1. Hf4Pd15Au (P4/mmm): r2SCAN meta-GGA real part of the dielectric constant at a wavelength of 633 nm 24, imaginary part of the dielectric function at 633 nm 27
2. hollandite-type KCr4O8: r2SCAN+U G-modulus 53.7 GPa, E-modulus 145 GPa, Poisson's ratio ν 0.35, volumetric mass density 4.43 g cm⁻³, K 155 GPa, universal anisotropy index A^U 3.8
3. Ni3Si (Pmmn): r2SCAN meta-GGA interband imaginary permittivity ε″ at 3 eV 8.6, interband imaginary permittivity ε″ at 5 eV 8.7
4. Ba2Pd2Zn3 (C2/m): r2SCAN meta-GGA atomic volume 23.6 Å³/atom
5. Fr2Cu3ZrF12 (R-3m): r2SCAN meta-GGA convex hull distance ΔE_hull 0.0 meV atom⁻¹, volumetric mass density 5.18 g cm⁻³, formation energy per atom including spin-orbit coupling -2.750 eV/atom
6. Ir2TiSn (I4/mmm): r2SCAN meta-GGA density of states at the Fermi energy including spin-orbit interaction 0.14 per eV per atom
7. ScAuZn4 (P6/mmm): r2SCAN meta-GGA G-modulus 41.1 GPa, E-modulus 109 GPa, Poisson's ratio ν 0.32, volumetric mass density 8.80 g cm⁻³, K 102 GPa, universal anisotropy index A^U 0.98
8. LiMn(SO4)(OH) (P21/c): r2SCAN+U shifted to the HSE06 gap photon energy hν at the 1 per micron onset of direct absorption 5.84 eV, calculated excess of the optical onset over the energy gap 0.54 eV, photon energy hν at the 10 per micron onset of direct absorption 8.11 eV, absorption coefficient at 589 nm from direct transitions 0.00 per μm, maximum theoretical PV efficiency for a 0.5-micrometer-thick absorber (direct absorption only) 0.0 %
9. Mg2HfNbN4 (P2/m): r2SCAN meta-GGA atomic volume 10.8 Å³/atom
10. Hf6TaSn (Pm-3): r2SCAN meta-GGA L* 79, color coordinate a* 6, b* 3, C* 7
11. C16H15N3O2S (P-1): r2SCAN+rVV10 me* 1.90 m_0
12. C12H30IKN6O6 (R-3): r2SCAN+rVV10 me* 0.69 m_0